CuAl4 [I4/mmm], neutral Al on the Cu site (Al_Cu), 25-atom cell, Al-rich growth conditions / SevenNet-l3i5 (machine-learned potential) / formation energy: 0.39 eV
Ca2Cu4ZnGa3 [P-4m2], neutral vacancy on the Cu sublattice (V_Cu) (site 3 of 3), 30-atom supercell, referenced to the pure elements / PET-OMAD-S (machine-learned potential) / formation energy: 0.50 eV
PtPbAsO6 [P312], neutral interstitial H atom (H_i), 27-atom supercell, referenced to the pure elements / PET-OMat-S (machine-learned potential) / formation energy: -1.40 eV
cryolite-type Na3FeF6, neutral vacancy on the F sublattice (V_F) (site 1 of 3), 40-atom supercell, referenced to the pure elements / r2SCAN+rVV10 (remark: doubtful: it includes the strain energy of another functional's geometry) / formation energy: 4.81 eV
PtInF6 [P-1], neutral vacancy on the F sublattice (V_F) (site 2 of 3), 32-atom supercell, referenced to the pure elements / HSE (remark: doubtful: it includes the strain energy of another functional's geometry) / formation energy: 1.30 eV
ordered In0.2Ga0.8P0.8Sb0.2 [Imm2], neutral Ga on the P site (Ga_P) (next to 4 Ga), 30-atom supercell, referenced to the pure elements / PET-OMat-S (machine-learned potential) / formation energy: 1.95 eV
CsMg2Zn2As3 [P-4m2], neutral Ar interstitial, 32-atom cell, from the pure elements / GGA-PBEsol / formation energy: 2.46 eV
Nb5W [Cmmm], neutral vacancy on the Nb sublattice (V_Nb) (next to 12 Nb and 2 W), 24-atom cell, Nb-rich growth conditions / r2SCAN+D3(BJ)-ATM / formation energy: 3.61 eV
ZnAl [P4/nmm], neutral vacancy on the Al sublattice (V_Al), 32-atom cell, Zn-rich growth conditions / MACE-MPA-0 (machine-learned potential) / formation energy: 0.45 eV
Ni2Au3CuSn6 [P-3m1], neutral Au on the Sn site (Au_Sn) (site 3 of 3), 36-atom supercell, referenced to the pure elements / SOGGA (remark: doubtful: it includes the strain energy of another functional's geometry) / formation energy: 1.14 eV
ordered Mo0.5W0.5O3 [P4mm], neutral vacancy on the Mo sublattice (V_Mo), 32-atom supercell, referenced to the pure elements / r²SCAN (remark: doubtful: the cell's symmetry or starting geometry may have kept it from a lower structure) / formation energy: 17.08 eV
TiNbV4 [F-43m], neutral vanadium on the Ti site, 24-atom supercell, referenced to the pure elements / optB88-vdW / formation energy: 0.27 eV
hexagonal Rb2GeF6 [P63mc], neutral vacancy on the Ge sublattice (V_Ge), 36-atom supercell, referenced to the pure elements / HSE (remark: doubtful: it includes the strain energy of another functional's geometry) / formation energy: 15.79 eV
Mg2PtPd [Cmmm], neutral vacancy on the Pt sublattice (V_Pt), 32-atom supercell, referenced to the pure elements / r2SCAN+SOC (remark: doubtful: it includes the strain energy of another functional's geometry) / formation energy: 2.11 eV
Ba3ScNb2O9 [P-3m1], neutral Sc on the Nb site (Sc_Nb), 45-atom supercell, referenced to the pure elements / r2SCAN+SOC / formation energy: -2.88 eV
Mg2CdHg4Te7 [R3m], neutral vacancy on the Hg sublattice (V_Hg) (site 4 of 4), 42-atom supercell, referenced to the pure elements / HSE (remark: doubtful: it includes the strain energy of another functional's geometry) / formation energy: 2.75 eV
La2AgBi [P4/mmm], neutral Ag on the La site (Ag_La), 32-atom supercell, referenced to the pure elements / r2SCAN+SOC (remark: doubtful: it includes the strain energy of another functional's geometry) / formation energy: 1.30 eV
Co5Ge [Cmmm], neutral interstitial O atom (O_i), 36-atom cell, Co-rich growth conditions / r²SCAN / formation energy: 0.67 eV
Pb2Sn4Se5Te [P3m1], neutral Pb interstitial, 36-atom cell, from the pure elements / HSE (remark: doubtful: it includes the strain energy of another functional's geometry) / formation energy: 1.93 eV
Mn2Cr3FeO8 [R-3m], neutral vacancy on the Mn sublattice (V_Mn), 28-atom supercell, referenced to the pure elements / vdW-DF-cx (remark: doubtful: it includes the strain energy of another functional's geometry) / formation energy: 2.52 eV
Mg5Sc3 [Cmmm], neutral vacancy on the Sc sublattice (V_Sc) (14-fold site), 32-atom cell, Mg-rich growth conditions / HSE (remark: doubtful: it includes the strain energy of another functional's geometry) / formation energy: 1.13 eV
BaMg4Ge2Si [P4/mmm], neutral interstitial Ge (Ge_i), 32-atom supercell, referenced to the pure elements / AM05 (remark: doubtful: it includes the strain energy of another functional's geometry) / formation energy: 0.74 eV
ordered ScGa2.5Al0.5 [Pbam], neutral vacancy on the Sc sublattice (V_Sc), 32-atom supercell, referenced to the pure elements / N12 (remark: doubtful: it includes the strain energy of another functional's geometry) / formation energy: 2.55 eV
WTiSi3C5 [P3m1], neutral C vacancy (next to 1 Si and 3 Ti), 40-atom cell, from the pure elements / PET-OMat-S (machine-learned potential) / formation energy: 1.10 eV